Task: estimate the MACE-MPA-0 (machine-learned potential) result for Vac_Ca^{0} in Ca2PdAl3 [R-3m] (24-atom supercell, elemental reference states).
Answer: formation energy E_f 2.01 eV